First-principles data

We ran PET-OMat-S (machine-learned potential) on Cs2Fe4Sb3P (Amm2) and found that its Hill-averaged shear modulus GH is 10.57 GPa, its Hill Young's modulus EH is 28.47 GPa, its highest Γ-point phonon frequency of the simulation cell is 329.5 1/cm, its Poisson's ratio (Voigt–Reuss–Hill average) is 0.347, its polycrystalline P-wave velocity is 2.770 km s⁻¹ and its vt (polycrystal) is 1.342 km s⁻¹.

We ran MS0 on the orthorhombic Rb₂TeSe₂ (110) surface (Cmc2₁) (film thickness 12.7 Å) (remark: doubtful: it includes the strain energy of another functional's geometry) and found that its surface formation energy is 0.18 J/m2.

We ran DFT (PBEsol) on the trigonal Ni₃Pd₄Co (112̄0) surface (P3m1) (film thickness 5.3 Å) and found that its surface formation energy is 2.08 J/m2.

We ran HSE06 hybrid DFT on a V_{Zn}⁰ center (site 1 of 2) in monoclinic Zn₂Hg₃Se₅ (Cm) (supercell of 30 atoms) and found that its theoretical largest gap near EF is 0.803 eV and its theoretical energy gap between occupied and unoccupied states is 0.000 eV.

When the (001) surface of IrPtGe2 (P21/m) (18.6 Å film) is calculated with DFT (PBEsol), the surface formation energy is 1.68 J/m2.

When an In_{Si} center in monoclinic MoCaSiO₅ (C2/c) (1-in-4 replacement) is calculated with HSE06 hybrid DFT, the energy of substitution is 5.10 eV.

When a Fe_{Ir}⁰ center in tetragonal IrFeHf₂ (P4/mmm) (32-atom cell, chemical potentials of the pure elements) is calculated with DFT-LDA (remark: doubtful: it includes the strain energy of another functional's geometry), the defect formation energy is 1.30 eV.

We ran SevenNet-l3i5 (machine-learned potential) on a neutral Pb vacancy (site 3 of 4) in Pb4Cd3SnSe8 (Pm) (32-atom cell, from the pure elements) and found that its defect formation energy is 1.33 eV.

We ran r²SCAN+rVV10 on As substituting for Bi in Bi2Pt2O7 (Fd-3m) (1 in 8) and found that its theoretical largest gap near EF is 0.914 eV and its theoretical energy gap between occupied and unoccupied states is 0.914 eV.

When a neutral Ba vacancy (11-fold site) in Ba2YB2O6Cl (P21/m) (48-atom cell) is calculated with r²SCAN+rVV10, the M_tot per cell is 2 Bohr magnetons and the largest local magnetic moment (spin contribution) is 0.248 Bohr magnetons.

We ran r2SCAN meta-GGA on the orthorhombic Al₂CuAu₆ (010) surface (Fmmm) (film thickness 11.2 Å) and found that its mean density of states in a window of roughly ±0.2 eV centred on EF is 0.279 states/eV per atom.

When tetragonal GaBiO₂S (P4mm) is calculated with DFT (PBEsol), the theoretical largest gap near EF is 1.238 eV and the theoretical energy gap between occupied and unoccupied states is 1.238 eV.